When Mo(NH)Br₂* → Mo(HBr)NBr* on the Mo/N-terminated β-Mo₂N(001) surface is calculated with optB88-vdW//rev-vdW-DF2 (remark: the same calculation in rev-vdW-DF2 missed its lab check), the activation energy from the adsorbed reactant is 2.39 eV.

We ran RPBE//rev-vdW-DF2 on CH₃C(O)NCH₂(ads) → CH₃C(O)NCH(ads) + H(ads) on the Cu(111) surface and found that its activation energy from the adsorbed reactant is 1.37 eV and its apparent activation barrier, referenced to the gas-phase reactant is 1.27 eV.

We ran optB88-vdW//rev-vdW-DF2 on the reaction RuCp(CO)* → Ru(CO)* + (Cp)* on Ru(0001) (remark: the same calculation in rev-vdW-DF2 missed its lab check; close to its periodic image, so may depend on the cell's size; DFT didn't follow the whole path) and found that its activation energy from the adsorbed reactant is 0.77 eV.

We ran RPBE//rev-vdW-DF2 on the reaction Mo(N(CH3)2)4* → Mo(N(CH3)2)3* + N(CH3)2* on Mo(110) precovered with 4.6 NH per nm² (1.75 nm² cell) (remark: the reactant is unbound in this method, so this means little) and found that its activation energy from the adsorbed reactant is 0.26 eV.

We ran optB88-vdW//rev-vdW-DF2 on the reaction Ir(MeCp)(chd)* → Ir(cyclo[CH2CHCHCHCHCH])(MeCp)* + H* on Ir(111) precovered with 5.6 NH per nm² (1.61 nm² cell, chd: 1,3-cyclohexadiene) (remark: the same calculation in rev-vdW-DF2 missed its lab check on clean surfaces' barriers; the layer has a lower arrangement that the search missed; the search may have missed a lower arrangement of the layer) and found that its activation energy from the adsorbed reactant is 1.37 eV and its apparent activation barrier, referenced to the gas-phase reactant is 0.17 eV.

When dissociation of adsorbed CO into adsorbed C and O atoms on the Co/Si-terminated CoSi(100) surface is calculated with r2SCAN+rVV10//rev-vdW-DF2 (remark: the same calculation in rev-vdW-DF2 missed its lab check; the energy of spin polarization is rev-vdW-DF2's; the slab's lower magnetic state isn't used), the activation energy from the adsorbed reactant is 2.84 eV and the apparent activation barrier, referenced to the gas-phase reactant is 0.58 eV.

We ran RPBE//rev-vdW-DF2 on the bond-breaking step that turns adsorbed Co(CH₂CHCH₂) into adsorbed Co(CH₂CHCH) plus hydrogen adatom on Al/Co-terminated CoAl(110) (remark: the program warned about an electronic state) and found that its activation energy from the adsorbed reactant is 0.75 eV.

When the reaction Rh(cod)* → Rh(cyclo[CH2CH2CHCHCH2CHCHCH])* + H* on Rh(111) precovered with 4.0 N per nm² (1.01 nm² cell, cod: 1,5-cyclooctadiene) is calculated with r2SCAN+rVV10//rev-vdW-DF2 (remark: the same calculation in rev-vdW-DF2 missed its lab check on clean surfaces' barriers; the barrier may be too low, as DFT didn't follow the whole path; the slab's lower magnetic state isn't used), the activation energy from the adsorbed reactant is 1.15 eV, the reverse activation energy relative to the separately adsorbed products is 0.62 eV and the transition-state destabilization relative to the clean surface, both energies referenced to the gas (positive = less stable) is -0.03 eV.

We ran rev-vdW-DF2 on SiF₃N(CH₃)₂* decomposition to SiF₂N(CH₃)₂* + F* on the Si termination of C49-TiSi₂(021) in the a < c < b cell setting (remark: this method missed its lab check; DFT didn't follow the whole path) and found that its activation energy from the adsorbed reactant is 0.55 eV and its apparent activation barrier, referenced to the gas-phase reactant is 0.02 eV.

We ran optB88-vdW//rev-vdW-DF2 on the reaction Al(CH3CH(CH2)CH3)3* → Al(CH3CH(CH2)CH3)2* + CH3CH(CH2)CH3* on Al-terminated θ-CuAl2(001) precovered with 1.1 acac per nm² (1.83 nm² cell, acac: acetylacetonate) (remark: the same calculation in rev-vdW-DF2 missed its lab check on clean surfaces' barriers; the surface itself rearranges; the barrier may be too high, as the path starts above the reactants' lowest state; the layer rearranges into a higher form than its reference, and a lower one may exist) and found that its activation energy from the adsorbed reactant is 0.62 eV.

We ran RPBE//rev-vdW-DF2 on the reaction CH2CH* → CH2* + CH* on Si-terminated NiSi2(111) and found that its activation energy from the adsorbed reactant is 2.17 eV.

When the reaction cyclo[CH(SiCl3)CHCHCHCH]* → cyclo[CH(SiCl2)CHCHCHCH]* + Cl* on Ru/Si-terminated CsCl-type RuSi(110) is calculated with optB88-vdW//rev-vdW-DF2 (remark: the same calculation in rev-vdW-DF2 missed its lab check; DFT didn't follow the whole path), the activation energy from the adsorbed reactant is 1.49 eV and the apparent activation barrier, referenced to the gas-phase reactant is 0.13 eV.